Computed values

r²SCAN shifted to the HSE06 gap gives Ra2CeAg5S6 (C2/m) a 589 nm refractive index along an indicatrix axis inclined at 32° to a of 2.43, a n$_{b}$(589 nm) of 2.45 and a n(589 nm) at 36° from c of 2.51. r²SCAN+rVV10 predicts that C$_{4}$H$_{7}$N$_{3}$O$_{2}$S (No. 13) has a nearest-neighbour bond length d(H–N) of 1.02 Å, a nearest-neighbour bond length d(C–H) of 1.08 Å, a nearest-neighbour bond length d(C–O) of 1.26 Å, a nearest-neighbour bond length d(C–N) of 1.35 Å and a nearest-neighbour bond length d(C–S) of 1.69 Å. r²SCAN+rVV10 predicts that Ba2GaSbAs (P21/m) has a Fermi-level DOS including spin-orbit effects of 0.42 per eV per atom. DFT (r2SCAN) predicts that Sr$_{2}$RuTaO$_{6}$ (No. 12) has a Ru 4d orbital occupancy per atom of 6.2, an occupied Ru 4d band centre relative to E$_{F}$ of -3.04 eV, a Ta 5d orbital occupancy per atom of 2.5, an occupied Ta 5d band centre relative to E$_{F}$ of -6.07 eV, an O 2p orbital occupancy per atom of 5.1 and an occupied O 2p band centre relative to E$_{F}$ of -4.87 eV. DFT (r2SCAN) predicts that BaLa$_{3}$Al$_{2}$ (No. 26) has an unscreened Drude ħω_p of 1.89 eV, a minimum principal-axis bare plasma energy ħω_p,min of 1.57 eV, a lowest plasmon energy of 10.53 eV, a Q$_{LSP}$ (−ε′/ε″) at 633 nm of 0.16, a solar absorptance α$_{s}$ (opaque) of 39 % and a T$_{vis}$ of a 10 nm film of 21 %. DFT (r2SCAN) predicts that Y2HfCo2 (Immm) has a ρλ product along the least favorable axis of 39.2 ×10⁻¹⁶ Ω m². DFT (r2SCAN) gives LaRhZnSi$_{2}$ (No. 119) a Fermi-level DOS projected onto La 5d orbitals (per eV per La atom) of 0.59, a Fermi-level DOS projected onto La 4f orbitals (per eV per La atom) of 0.080, a Fermi-level DOS projected onto Rh 4d orbitals (per eV per Rh atom) of 0.62, a Fermi-level DOS projected onto Zn 3d orbitals (per eV per Zn atom) of 0.021 and a Fermi-level DOS projected onto Si 3p orbitals (per eV per Si atom) of 0.31. DFT (r2SCAN) gives SrRu$_{2}$Ga$_{2}$C (No. 123) a volume of 16.2 A^3/atom. r²SCAN+rVV10 gives Rb$_{2}$Y$_{2}$PaTe$_{6}$ (No. 12) an electron effective mass along [100] of 1.9 m₀, an electron mass parallel to the b-axis of 2.3 m₀ and an out-of-plane (⊥ ab) electron effective mass m* of 7.0 m₀. DFT (r2SCAN) gives Hf$_{3}$NiPt$_{2}$Al$_{3}$ (No. 189) a stiffness matrix element C$_{11}$ of 279 GPa, a stiffness matrix element C$_{12}$ of 101 GPa, a stiffness matrix element C$_{13}$ of 135 GPa, a stiffness matrix element C$_{33}$ of 230 GPa and a stiffness matrix element C$_{44}$ of 113 GPa. DFT (r2SCAN) predicts that Sc2MnC2 (C2/m) has a stiffness matrix element C$_{46}$ of -4.8 GPa. DFT (r2SCAN) predicts that SrCa$_{2}$Zn$_{6}$ (No. 191) has a ρλ product along the least favorable axis of 11.8 ×10⁻¹⁶ Ω m². r²SCAN+U predicts that gillespite-type BaCrSi$_{4}$O$_{10}$ has a DOS effective mass m$_{d}$* of the conduction band of 0.67 m₀, a conduction band effective density of states N$_{c}$ at 300 K of 1.4e+19 cm^-3, a gap to the next-higher conduction band in the same spin channel of 0.29 eV, a hole DOS mass m$_{dh}$ of 17 m₀, a N$_{v}$ at 300 K of 1.7e+21 cm^-3 and a spacing between the uppermost valence band and the next one of like spin of 0.00 eV. r²SCAN+rVV10 gives C$_{12}$H$_{10}$F$_{3}$N$_{3}$O (No. 2) an enthalpy of formation of -0.30 eV/atom. r²SCAN+SOC predicts that K$_{2}$Al$_{2}$Sb$_{2}$O$_{7}$ (No. 164) has an energy separation of the spin-split valence bands of 0.00 meV, a valence-band spin-splitting constant of 0.00 eV Å, a CB spin splitting of 0.00 meV and a spin-splitting coefficient α for conduction electrons of 0.00 eV Å. DFT (r2SCAN) predicts that Ti$_{2}$Ga$_{3}$Al (No. 65) has an interband ε$_{2}$ at 3 eV of 16 and an interband ε$_{2}$ at 5 eV of 17.